Calculated properties

Compound; Space group; System; Theory; Remark; Result
AlPt₈; I4/mmm; -; OFR2; -; density of states within about 0.2 eV of the Fermi level 0.891 states/eV per atom
C₃Sn₂; Imma; -; optB88-vdW; doubtful: the k-mesh, or the interpolation on it, may be too coarse; density of states within about 0.2 eV of the Fermi level 0.337 states/eV per atom
FeGaSnZr₆; P6̄; -1% (0001) biaxial strain; LAK; -; density of states within about 0.2 eV of the Fermi level 1.041 states/eV per atom
CoMn; Pm3̄m; +1.5% uniaxial strain parallel to [001]; MS1; -; "density of states within about 0.2 eV of the Fermi level 0.699 states/eV per atom; mean Fermi velocity 3.803 10⁵ m/s; spin polarisation near the Fermi level 79.37 %; largest spin moment on one atom 3.023 μB; energy relative to the unstrained cell 1.482 meV/atom; uniaxial stress, positive in tension 3.399 GPa"
S₄Se₂Ti₂W; Cm; -; r²SCAN+D3(BJ); -; density of states within about 0.2 eV of the Fermi level 0.447 states/eV per atom
CaGe₂IrV; I4̄m2; -; HISS; -; "density of states within about 0.2 eV of the Fermi level 0.279 states/eV per atom; spin polarisation near the Fermi level 14.49 %; largest spin moment on one atom 2.131 μB"
Hf6AlGaN; P3m1; on the lattice of Hf6InGaN; DFT (PBEsol); -; density of states within about 0.2 eV of the Fermi level 0.947 states/eV per atom
Au₃Ca₂Ga₄Ni; P4̄m2; -; r²SCAN+rVV10; -; density of states within about 0.2 eV of the Fermi level 0.426 states/eV per atom
GaAs; P63/mmc; -; DFT (PBEsol); -; "density of states within about 0.2 eV of the Fermi level 0.423 states/eV per atom; mean Fermi velocity 8.977 10⁵ m/s"
Ir5Au; P4/mmm; -; DFT (r2SCAN); -; "density of states within about 0.2 eV of the Fermi level 0.896 states/eV per atom; shear modulus (Hill average) 146.3 GPa; Young's modulus (Hill average) 379.7 GPa; elastic constant C11 582.4 GPa; elastic constant C12 175.2 GPa; elastic constant C13 220.6 GPa"
GaRe₅; Cmmm; cell parameters taken from Mn₅Ga; DFT (r2SCAN); -; density of states within about 0.2 eV of the Fermi level 0.534 states/eV per atom
Al₃Au₂Pt; P4/mmm; -; DFT (PBEsol); -; density of states within about 0.2 eV of the Fermi level 0.273 states/eV per atom